When a Cr3 V1 W2(110) slab (#123) (t_film = 8.4 Å) is calculated with PBEsol+DMFT, the maximum PM-phase persistent d-shell moment is 0.460 μ_B, the highest instantaneous on-site magnetic moment of the d electrons is 2.111 μ_B and the mass enhancement m*/m is 1.291.
When a Se1 Sn3 Te2(112̄0) slab (#164) (t_film = 6.5 Å) is calculated with PBEsol, the surface energy is 0.50 J/m^2.
We ran r2SCAN on tin-site bismuth (Bi_Sn) in Ag2 Cd1 S4 Sn1 (#121) (on 1 of 4 sublattice sites) and found that its unit-cell parameter a is 5.770 Å, its unit-cell parameter c is 11.97 Å, its mean distance between the dopant and its 4 nearest neighbours is 2.610 Å and its ΔV_atom/V_atom is 1.305 %.
We ran MACE-MPA-0 (machine-learned potential) on molybdenum-site palladium (Pd_Mo) in MoP₂ (molybdenum diphosphide) (#36) (on 1 of 12 sublattice sites) and found that its energy of substitution is 2.00 eV.
We ran HSE06 on an Ir1 Li4 O4(101) slab (#87) (t_film = 9.8 Å) (remark: not the ground state; doubtful: two programs disagree under PBEsol) and found that its magnetic moment per atom is 0.33 μB per atom.
When a Pb3 Se2 Te1(112̄0) slab (#164) (t_film = 8.8 Å) is calculated with optB88-vdW, the E_vac − E_VBM is 4.87 eV.
We ran PBEsol on Ge substituting for Ga in Nb4InGaB2 (P-6m2) (1 in 4) and found that its mean density of states in a window of roughly ±0.4 eV centred on E_F is 0.344 states/eV per atom.
We ran PBEsol on Bi1 I3 Zn3 (#6) and found that its ΔH_f is -0.39 eV per atom.